Simulation summary

- transition state for gas-phase ligand exchange between Nb(CH₃O)₅ and SiH₂Cl₂ to give Nb(CH₃O)₄Cl and SiH₂ClOCH₃, step 1 of 2 on the singlet surface: ωB97X-D3(BJ) Nb–O distance (bond broken in the reaction) 1.98 Å, Mayer bond order of the Nb–O bond broken in the reaction 0.71, Si–Cl distance (bond broken in the reaction) 2.06 Å, Mayer bond order of the Si–Cl bond broken in the reaction 1.06, niobium–chlorine distance for the bond that the reaction forms 3.30 Å, Nb–Cl Mayer BO (bond made in the reaction) 0.14
- 4-atom Sn cluster on TiN(111) terminated by a complete NH layer at the positions of the next N layer, most stable of the structures adsorbed flat: r2SCAN+rVV10 (remark: a lower flat form between the capping groups may have been missed; an idealized termination) shortest Sn-Sn distance in the cluster 2.83 Å, minimum distance to surface H atoms 2.88 Å, sum of the Bader charges of the cluster atoms -0.26 e, cluster-projected net spin moment, Hirshfeld scheme 0.4 Bohr magnetons, adhesion energy from a single-point free-cluster reference at the supported geometry (positive if bound) 1.26 eV
- dissociation of YCl₂(NCO)⁻ into YCl(NCO) and Cl⁻ in the gas phase: ωB97M-V//ωB97X-D3(BJ) (remark: not checked against measurements) D(0 K) 3.26 eV
- amorphous multicomponent oxide with In, Ga and Zn cations in a mole ratio of 1:3:2, Ga atom (neighbours O at 1.78, 1.82, 1.86 and 1.88 Å; nearest metal Ga at 3.07 Å; 2.3 Å from the defect) at interstitial H (charge +1; as a hydroxyl; nearest metals Ga at 2.3 Å, Zn at 2.4 Å, Zn at 2.7 Å, Zn at 2.7 Å and Ga at 3.2 Å): LAK on r2SCAN geometries (remark: such values missed their lab check; a learned potential made the glass) ⁷¹Ga C_Q -15.2 MHz, electric field gradient asymmetry parameter 0.76
- NaCl-type AlN with 4.17% Mg and 2.08% V substitution on the cation sublattice, fully relaxed, single Al₄₅Mg₂VN₄₈ SQS: DFT-PBEsol (remark: not checked against measurements) a lattice parameter 4.059 Å
- bare Ru(0001), C atom (in C2H6NSi; bonded to 3 H and N; one of 2 alike) of reacted SiH3(NMe2) (split into C2H6NSi (on Ru) and 3 × H (on Ru)), coverage 0.99 per nm²: RPBE ΔSCF on r2SCAN+rVV10 geometries (remark: not checked against measurements; other products may be lower; the hole is probably overscreened in this small cell; a charge-transfer final state, so the main line may lie higher) core-level C 1s binding-energy shift (relative to C bonded to 3 H and N in gaseous SiH3(NMe2), after adding the adsorbate-free surface's work function) -0.79 eV
- isolated neutral P–As atom pair, lowest-lying state found, central collision (b = 0), energy in the centre-of-mass frame: scalar-relativistic LDA (remark: not checked against measurements) distance of closest approach at 1000 eV 0.4975 Å, distance of closest approach at 3000 eV 0.3282 Å
- dissociation of gaseous WCl₂Br₃⁺ into WCl₂Br₂ and Br⁺: ωB97M-V//ωB97X-D3(BJ) (remark: not checked against measurements; far from the other functionals) D(0 K) 4.98 eV
- tetragonal (P42/nmc) HfO₂ supercell with 6.25 Al atoms per 100 cation sites and 1.56 compensating vacancies per 100 O sites, with the dopants filling consecutive cation planes stacked along [001] of the polar phase, no applied stress or strain, modeled with a Hf₃₀Al₂O₆₃ cell: HSE06 on r2SCAN+rVV10 geometries (remark: the same calculation in r2SCAN+rVV10 missed its lab check; the tetragonal cell is distorted, and is tetragonal only on average) energy relative to the polar o-phase (Pca2_1) 15.5 meV per formula unit
- amorphous In-Ga-Zn oxide (In:Ga:Zn = 1:3:6), Zn atom (bonded to 5 O; 3.97 Å from the defect) at an O vacancy holding two H (charge +2; as one H on metal and a hydroxyl; the missing O was bonded to 1 Ga and 3 Zn; nearest metals Ga at 1.7 Å, Zn at 2.0 Å, Zn at 2.1 Å, Zn at 2.4 Å and Ga at 3.3 Å): LAK on r2SCAN geometries (remark: such values missed their lab check; a learned potential made the glass; includes a lasting rearrangement of the glass) electric quadrupole interaction constant C_Q(⁶⁷Zn) 29.3 MHz
- SiHCl2 adsorbed on Si-terminated tetragonal MoSi2(112) precovered with 19.4 Mo per nm², 1.24 nm² cell: rev-vdW-DF2 (remark: this method missed its lab check on clean surfaces; a pose with a barely broken bond is lower; an adsorbed state may be short-lived) E_form (ref. HCl(g), SiH₄(g), H₂(g)) -4.29 eV
- N in place of one Si atom 5.1 Å below the Si-terminated C49-TiSi2(021) surface, axes a < c < b, N relaxes off the site: BEEF-vdW on rescaled rev-vdW-DF2 geometries (remark: the same calculation in rev-vdW-DF2 missed its lab check on pure metals; the real surface would probably be partly covered by its own adatoms) substitutional impurity formation energy (μ_N set by gaseous NH₃ minus 3/2 H₂, μ_Si by bulk solid Si) 3.03 eV
- bare Pt(111), reaction [C5H14NSi]* + MoO2Cl2 → Cl* + [C5H14NSi]MoO2Cl* at a full inhibitor layer of (dimethylamino)trimethylsilane (bound by SiMe3(NMe2) → SiC5H14N* + ½ H2; 1.8 per nm²), 1.67 nm² cell, gas at 10 Pa: transition-state theory on optB88-vdW//r2SCAN+rVV10 (remark: not checked against measurements; from a constrained structure, not a true saddle; the product can fall back, so it assumes a further step that takes 1 s; the top may be a constrained point on the way into the layer; with estimated vibrations) log10(r_net / s⁻¹) per site at 250 °C, competing reactions neglected -8.2, log10(r_net / s⁻¹) per site at 400 °C, competing reactions neglected -9.3, log10(r_net / s⁻¹) per site at 550 °C, competing reactions neglected -9.9
- the product complex of the gas-phase ligand exchange CoCl2 + AlH3 → CoHCl + AlH2Cl, quartet: ωB97M-V//ωB97X-D3(BJ) (remark: not checked against measurements) ΔH(298 K) relative to separated reactants -154.4 kJ mol⁻¹
- diamond cubic Si, In substitutional, N_defect = 1e20 cm^-3, charge state -1, free-carrier scattering omitted: HSE06 (partly with r2SCAN force constants) + T-matrix and Boltzmann transport (remark: the same calculation in r2SCAN missed its lab check on dopants that give free carriers) κ_ph at 300 K for a 20 nm phonon-boundary scattering length 13.5 W/m·K, κ_ph at 300 K for a 100 nm phonon-boundary scattering length 26.2 W/m·K, κ_ph at 300 K for a 1000 nm phonon-boundary scattering length 40.1 W/m·K
- additional Sr atom in carbon-doped oxide (SiCOH) with one methyl per Si atom, total charge +2, sample mean over the set of cells: DFT-r2SCAN (remark: the glass is a bond-switching model; a saddle is unconfirmed) Q_Bader(Sr) at the saddle point of the migration path 1.71 e, M_tot at the migration TS 0 Bohr magnetons, Sr nearest-neighbor distance at the top of the migration barrier 2.43 Å, glass strain energy at the top of the migration barrier 1.28 eV
- aqueous cleavage of the B-O bond of [B(OH)F2-OSiH3]⁻ (a cluster model of borosilicate glass) by HF with H3O⁺, 3 further explicit waters, etchant at 1 mol/L, its parts already together, dissociative path: LC-ωPBE-D3(BJ)/SMD//B3LYP-D4 (remark: this method missed its lab check; the change with temperature is unreliable) log10 of the Eyring rate constant per bond (s⁻¹) at 80 °C and 1 M preassociated etchant 3.9
- SiC [P63mc], interstitial H at the C core of the basal 30° Shockley partial, 4H polytype, Burgers vector 1/3⟨1-100⟩, line along ⟨11-20⟩, glide plane (0001), core structure: glide set, with its core atoms paired along the line, one defect per 12.3 Å of line: DFT-r2SCAN nearest-neighbor distance of H at the dislocation core, charge state 0 1.1 Å, Loewdin partial charge of the hydrogen atom at the dislocation core, for overall defect charge 0 0.17 e, distance of the lowest-energy site from the dislocation core centre, charge state 0 0.5 Å, Voronoi excess volume, before segregation, of its most favourable core site at charge 0 3.3 %
- the gas-phase dissociative electron attachment e⁻ + AlH(NMe2) → AlH + NMe2⁻: ωB97M-V//ωB97X-D3(BJ) (remark: not checked against measurements) thermodynamic threshold (T = 0 K) 1.84 eV
- di-sec-butylamine adsorbed on hydroxylated α-Al2O3(0001), with 15.3 bridging OH per nm², associative (non-dissociative) adsorption at 0.73 nm⁻²: r2SCAN+rVV10 shortest hydrogen bond donated by surface O-H groups, H···N distance 2.19 Å, largest C-N bond length change, adsorbed minus free molecule 0.013 Å
- LaF₃(0001), reaction La* + 3 F* + 3 CH3OH(g) → La vacancy + La(OCH3)3(g) + 3 HF(g) at a top La atom (originally bonded to 9 F), cell area 1.33 nm²: r2SCAN+rVV10 (remark: this method missed its lab check on which materials etch) overall reaction energy, normalized per atom removed 8.29 eV
- single W atom on unsupported 1H-phase MoS₂ monolayer with a pore left by removing one Mo and its full shell of six S: rev-vdW-DF2 on r2SCAN+rVV10 geometries (remark: the same calculation in r2SCAN+rVV10 missed its lab check; includes a lasting relaxation of the sheet; the empty opening is metastable; a lower state that displaces an atom of the sheet isn't counted) depth of the deepest binding site below the free-atom energy (positive if bound) 9.26 eV, lowest-energy-site energy with respect to an adatom on the pristine monolayer -7.12 eV
- Cu/Re/Cu trilayer of fcc Cu(111) and hcp Re(0001), the Re being 4 atomic planes thick, stack listed bottom to top, 16:13:16 surface unit cells, maximum strain 1.1%, twist between close-packed rows of successive crystals 14° then 14°, leads aligned: PBEsol + Landauer transport (remark: the same calculation in r2SCAN missed its lab check on sharp joins of pure metals; an idealized interface) resistance-area product 2.28 fΩ m², mean electron reflectivity 71.8 %, Landauer conductance per unit area 0.3145 ×10¹⁵ S/m²
- polar orthorhombic (Pca21) ZrO2 with Mg on 3.12% of the cation sites and compensating vacancies on 1.56% of the O sites, (111) film at -2% biaxial strain, one quasi-random Zr31MgO63 cell, single domain, axis 1 the long one and 3 along the polarization as counted from fluorite: DFT-r2SCAN (remark: not checked against measurements) effective thin-film piezoelectric coefficient d33,f (substrate-clamped, along the surface normal) -4.09 pm/V
- second transition state (TS2) on the pathway in which HF₂⁻ attacks Si(OH)F₂-OSiH₃ (a cluster representing SiO₂) in water and breaks its Si–O bond, 1 further explicit water, etchant at 1 mol/L, associative path; at this point: Si-O breaks and H transfer: ωB97M-V/SMD//B3LYP-D4 bond order (Wiberg) of the Si–O linkage to the departing fragment 0.24, IAO charge on the central Si atom 2.05 e, net atomic charge of the leaving O from IAO population analysis -0.89 e
- amorphous multicomponent oxide with In, Ga and Zn cations in a mole ratio of 2:1:2, H atom (neighbours Ga at 1.67 Å (which has 3 O), Zn at 1.75 Å (3 O); nearest O at 2.64 and 2.67 Å) at an O vacancy holding one H (charge -1; as H on metal; the missing O was bonded to 2 Ga and 1 Zn; nearest metals Zn at 1.7 Å, Ga at 1.8 Å, Ga at 2.6 Å, Zn at 2.9 Å and In at 3.2 Å): DFT-r2SCAN (remark: such values missed their lab check, which had only other elements; a learned potential made the glass; it may ionize in a larger cell; metals trap two of the electrons, and in HSE06 such forms are almost never as stable as charge +1; includes a lasting rearrangement of the glass) ²H quadrupole coupling constant C_Q 0.071 MHz, electric field gradient asymmetry parameter 0.18
- HfSi₂ [No. 63], Hf on the Si site, Si (4c), 1NN: Si, 2.58 Å: RPBE + defect scattering theory (remark: not checked against measurements) direction-averaged residual resistivity per atomic percent in the dilute limit 85.4 μΩ cm per at.%
- amorphous Al2O3 between TiN(001) electrodes with 5.2 more O per nm², model's 22 N atoms bonded to five Ti in the electrode in a stack: PBEsol on r2SCAN geometries (remark: atoms' shifts narrowly missed their lab check; one small model of the interface; the stack has a lower, rebuilt form) initial-state ⟨ΔE_B⟩ of N 1s referenced to the mean line inside the electrode -0.77 eV, lowest N 1s binding energy shift in the initial-state approximation, relative to the average binding energy in the electrode interior -0.96 eV, highest nitrogen 1s core-level binding-energy shift (initial state) from the average over the interior of the electrode -0.61 eV
- gas-phase ion-pair formation e⁻ + GeCl2(OMe) → GeCl2⁻ + OCH3⁺ (rearranged) + e⁻: PBE0-D3(BJ)//ωB97X-D3(BJ) (remark: not checked against measurements) thermodynamic threshold (T = 0 K) 7.50 eV
- surface reaction Al(acac)Cl(ads) → Al(acac)(ads) + Cl(ads) on RhAl(110) (Al/Rh-terminated), acac: acetylacetonate: RPBE//rev-vdW-DF2 (remark: this method puts whole depositions too far uphill) ΔE_r (each adsorbed species calculated separately) -0.68 eV
- the reaction CH3CH2CH2CH3* → CH3CH2CH2CH2* + H* on Ni/Si-terminated NiSi(111): optB88-vdW//rev-vdW-DF2 (remark: not checked against measurements) ΔE_r (each adsorbed species calculated separately) -0.83 eV
- C_Se point defect in suspended monolayer 1T-PtSe₂: rev-vdW-DF2 (remark: depends on the cell's size; a lower bound, as the guest's own compounds aren't counted; not checked against measurements) zero-charge formation energy under platinum-rich conditions, with carbon from graphite 3.15 eV, zero-charge formation energy under selenium-rich conditions, with carbon from graphite 3.59 eV